Ba2CN2BrI (space group Cm, no. 8) by LDA -> calculated largest energy gap near the Fermi level 3.547 eV, calculated E_LUMO − E_HOMO 3.547 eV
AlB5N6 (space group P3m1), Ga substituting for B (site 5 of 5), 20% Ga by r²SCAN -> calculated largest energy gap near the Fermi level 3.329 eV, calculated E_LUMO − E_HOMO 3.329 eV
VIn7Se8 (space group Cm, no. 8), far pair by r²SCAN0 -> calculated largest energy gap near the Fermi level 1.933 eV, calculated E_LUMO − E_HOMO 1.933 eV, total magnetic moment per cell 4 μ_B, maximum spin magnetic moment on a single atom 2.038 μ_B
InSiTe3 (space group P-31m, no. 162), point defect Al_{In}, 1 in 6 by HISS -> calculated largest energy gap near the Fermi level 1.298 eV, calculated E_LUMO − E_HOMO 1.298 eV
CdAs2 (space group I4122, no. 98), point defect Bi_{As}, 25% Bi by HSE -> calculated largest energy gap near the Fermi level 0.582 eV, calculated E_LUMO − E_HOMO 0.582 eV [expt.: undoped CdAs2 (I4122): band gap = 1.0 eV (approximate value, crystalline)]
beta-SeO2 (space group Pmc21) by PBEsol0 -> calculated largest energy gap near the Fermi level 5.894 eV, calculated E_LUMO − E_HOMO 5.894 eV
Ga8Te3Se3S2 (space group Cm) by CAM-B3LYP -> calculated largest energy gap near the Fermi level 3.564 eV, calculated E_LUMO − E_HOMO 3.564 eV
tavorite-type VPO4F by HSE (remark: doubtful) -> calculated largest energy gap near the Fermi level 2.834 eV